First-principles data

Calculations on HfTeH2 [No. 160] with PET-OMAD-S (machine-learned potential) yield a C44 of 61.54 GPa, a ν (Hill average) of 0.170, an isotropic aggregate V_P of 4.521 km s⁻¹, a v_t (polycrystal) of 2.851 km s⁻¹ and a θ_D from the mean sound velocity of 394.9 K. With r2SCAN+D3(BJ), we obtain for BaSrZnSi [No. 160] a DOS near E_F (about ±0.2 eV) of 0.412 states/eV per atom and a mean Fermi velocity ⟨v_F⟩ of 2.653 10⁵ m/s.